* Na2CdO2 in I4/mmm: r²SCAN theoretical band gap 1.8 eV
* YPb3 in Pm-3m: r²SCAN width of the hyperbolic range of photon energy 0.00 eV, chroma C* 3, lightness L* 88, redness a* 1, yellowness b* 3, least plasma energy over polarisations 6.99 eV
* cuprite (Cu2O): optB86b-vdW density 6.10 g/cm³; vs observed: density 5.9 g/cm³ (cuprite)
* LuPt2Ga2 in I4/mmm: r²SCAN, for the best-conducting or the mean polarisation energy of the lowest plasmon for the best-conducting or the mean polarisation 15.09 eV
* Sr2As in I4/mmm: r²SCAN+rVV10 formation energy -1.1 eV per atom
* La4Si2PSe2 in P-3m1: GGA-PBEsol formation energy -1.5 eV per atom
* Ti2VAu in P42/mmc, wavelength: 633, thickness: 10: r²SCAN, for the best-conducting or the mean polarisation energy of the lowest plasmon for the best-conducting or the mean polarisation 14.45 eV
* SrCu2GeAs in I4mm: r²SCAN magnetic moment 0.0 μB per atom
* MgBe2P2 in P-3m1: r²SCAN density 2.43 g/cm³, energy above competing phases -81 meV/atom, cohesive energy 3.79 eV/atom
* FeNiSn4 in I422: r²SCAN largest atomic moment 2.47 μB, magnetisation 0.00 T, size of the spin polarisation at Fermi level 0.0 %, lead of parallel spins over the best other order -16 meV per magnetic atom
* KNa(BH4)2 in P-4m2: r²SCAN+rVV10 density 1.09 g/cm³, energy above competing phases 34 meV/atom, cohesive energy 3.17 eV/atom
* Lu2GeI2 in R-3m: vdW-DF3-opt2 magnetic moment 0.0 μB per atom
* Os6RhIr in P-6m2: r²SCAN depth of absorption at 30.4 nm by TDDFT 18.1 nm, depth of absorption at 58.4 nm by TDDFT 3.4 nm, reflectance at 30.4 nm by TDDFT 1.77 %, reflectance at 58.4 nm by TDDFT 38.6 %
* Rb2GeI2Br2 in Fmm2, gap: HSE06, wavelength: 589, thickness: 500: an independent-particle absorption spectrum (r²SCAN+rVV10, shifted to HSE06's gap) theoretical height of the onset of absorption above the band gap 0.01 eV, refractive index at 589 nm 2.34, birefringence at 589 nm 0.147
* NaF3 in R-3m: r²SCAN magnetic moment 0.0 μB per atom
* NbS in P-6m2: GGA-PBEsol logarithmic mean energy of the phonons that couple 24.4 meV, London penetration depth without defects 39 nm, coherence length without defects 176 nm, spread of the superconducting gap over the Fermi surface 76 %, product of λ and the phonons' mean square energy 468 meV²
* ThCo2Ir3 in P6/mmm: r²SCAN largest atomic moment 1.63 μB, magnetisation 0.00 T, size of the spin polarisation at Fermi level 0.0 %, lead of parallel spins over the best other order -53 meV per magnetic atom
* KGa3 in I-4m2: r²SCAN density 4.33 g/cm³, energy above competing phases -10 meV/atom, cohesive energy 2.57 eV/atom
* Ti3AlN in Pm-3m: a learned potential, which relaxed it where DFT didn't volume, as a learned potential alone relaxes it 13.90 Å³ per atom, formation energy, as a learned potential alone relaxes it -0.946 eV per atom, energy above rivals, as a learned potential alone relaxes it 51 meV per atom
* Li2Mg4O5 in R-3m: HSE formation energy -2.4 eV per atom
* CsLaW2O8 in R-3: r²SCAN formation energy -2.7 eV per atom
* RbSn2F5 in Fmm2: HSE theoretical least direct gap 4.40 eV
* AcAlSi in I41md: r²SCAN density 6.21 g/cm³, energy above competing phases -35 meV/atom, cohesive energy 4.57 eV/atom, states at Fermi level 0.20 per eV per atom
* CaPtH6 in F-43m: r²SCAN formation energy -0.5 eV per atom